Computed values

Compound	Space group	Theory	Reflectance (450 nm) [%]	Reflectance (550 nm) [%]	Reflectance (633 nm) [%]	Reflectance (650 nm) [%]
Sn4SbAsTe2	P2/m	r²SCAN+rVV10	77	70	74	75
Ba$_3$Sr$_2$In$_4$	P-3m1, trigonal	r²SCAN	51	60	59	59
La2CSe	R-3m	r²SCAN	28	24	28	29
LaPd$_4$B	P6/mmm, hexagonal	r²SCAN	52	58	55	55
AcAsO	Cmcm, orthorhombic	r²SCAN	24	14	33	35
Ti$_5$Fe$_3$	P4/mmm, tetragonal	r²SCAN	57	58	59	58
Ca$_2$PtAu$_2$	C2/m, monoclinic	r²SCAN	47	46	46	46
Ba2RhPtIn4	Amm2	r²SCAN	48	48	51	52